Simulation summary

compound; symmetry; system; theory; result
YMgInTe3; Cmcm, No. 63; (1 3 0) facet, terminated by Mg over In, from the bulk band edges; DFT-HSE06; E_vac − E_CBM 3.07 eV
CaBi2O4; C2/m, No. 12; O self-interstitial (O_i), in the growth that favours it most; r2SCAN with HSE06 band edges; defect formation energy at mid-gap 1.57 eV
Pt0.25Pd0.75Te2; P-3m1; random alloy; r2SCAN+rVV10; cell volume per atom 24.7 Å3/atom
CaGeSiO5; C2/c, No. 15; Ge on the Si site (GeSi), in the growth that favours it most; r2SCAN with HSE06 band edges; defect formation energy at mid-gap 0.23 eV